formula	symmetry	case	method	surface energy [J/m²]
KGa3SnP4	P3m1	(11-20) surface	r2SCAN+rVV10	0.98
(100) Sc3CdC surface	Pm-3m, No. 221	-	DFT (r2SCAN)	1.28